We ran r²SCAN+rVV10 with HSE06 band edges on ScAl3N4(010) [wurtzite (11-20)] contacted by CoSi2(111) (remark: this method failed a lab check: a barrier's change between two metals on one substrate) and found that its electron barrier is 1.87 eV and its hole barrier is 3.17 eV.
We ran DFT (r2SCAN) on AlLa3O6 (space group Cmc2_1) and found that its bulk modulus is 125 GPa.
We ran r²SCAN+rVV10 on the 2D heterostructure SnSe2/SnSb2Te4 (remark: unreliable, as it has next to no gap) and found that its binding energy is 14.0 meV/Å², its spacing is 3.49 Å and its interface dipole is 0.195 eV.
When SnSe(010) (Cmcm) on top of NbBO4(110) is calculated with r²SCAN+rVV10, the work of separation is 0.269 J/m², the shortest distance across is 2.96 Å and the interface dipole is -1.37 eV.
We ran r²SCAN+rVV10 with HSE06 band edges on the CuBS2(101)/TaON(100) heterojunction and found that its valence offset (film less substrate) is 2.05 eV and its conduction offset (film less substrate) is 1.71 eV.
We ran r²SCAN+rVV10 on Pnma IrGe(001) on Fm-3m Au(100) and found that its work of separation is 2.39 J/m², its shortest distance across is 2.49 Å and its contact potential is -0.443 eV.
When Sn(100) on Ga2O3(100) (β-gallia structure) is calculated with r²SCAN+rVV10 with HSE06 band edges, the electron barrier is 0.489 eV.
We ran r²SCAN+rVV10 with HSE06 band edges on the Bi2Se3(0001)/Y3TaO7(110) heterojunction and found that its valence offset (film less substrate) is 1.70 eV and its conduction offset (film less substrate) is -3.15 eV.
We ran HSE06 + spin-orbit coupling on Si0.5Ge0.5/Si on Si(110) and found that its electron barrier from the first layer into the second is -0.110 eV, its hole barrier from the first layer into the second is 0.539 eV, its calculated first layer's gap is 0.693 eV and its calculated second layer's gap is 1.12 eV. Experiment gives the interface of Si with Si0.5Ge0.5 a conduction band offset of 60 meV (in size, film, 298 K, superlattice layers thicker than critical thickness, approximate, I-V transport) and a valence band offset of 240 meV (Si0.5Ge0.5's edge is the higher, film, strained, on Si0.75Ge0.25 buffer, error 60 meV, in situ x-ray photoemission).
We ran DFT (r2SCAN) on Lu2MoO6 (space group C2/c) and found that its net magnetic moment is 0.00 μB per atom.
We ran HSE06 + spin-orbit coupling on CdSe/Hg0.5625Cd0.4375Se on CdSe(001) and found that its electron barrier from the first layer into the second is -0.655 eV, its hole barrier from the first layer into the second is -0.330 eV, its calculated first layer's gap is 1.39 eV and its calculated second layer's gap is 0.403 eV.
When I41/amd Sn(101) on P63/mmc Ti2GaN(0001), fit 3 is calculated with r²SCAN+rVV10, the work of separation is 3.14 J/m², the shortest distance across is 2.80 Å and the contact potential is -0.743 eV.
We ran r²SCAN+rVV10 with HSE06 band edges on cubic ZnS(110) contacted by Be(10-10) (remark: this method failed a lab check: a barrier's change between two metals on one substrate) and found that its electron barrier is 1.31 eV and its hole barrier is 2.10 eV.
We ran r²SCAN+rVV10 with HSE06 band edges on the 2D heterostructure InOCl/WTeSe and found that its electron barrier from the lower sheet into the upper is -0.513 eV.
When Er(0001) on top of hexagonal MoS2(0001) is calculated with r²SCAN+rVV10, the shortest distance across is 2.66 Å and the interface dipole is -1.56 eV.
We ran r²SCAN+rVV10 on SnO(001) on top of zinc-blende BN(110) and found that its work of separation is 0.546 J/m², its shortest distance across is 2.35 Å and its interface dipole is -1.39 eV.